{"formula": "cubic C", "sg": "Fd-3m, #227", "case": "point defect In_C, net spin 2 μB at charge +1 and 1 μB at charge 0", "xc": "HISS", "remark": "the carrier changes its orbital on the way; from an extrapolated curve; such barriers missed their lab check, and real ones can be far lower", "height of the crossing point above the initial-state minimum in the configuration coordinate diagram, hole capture at q = 0 [eV]": 0.71}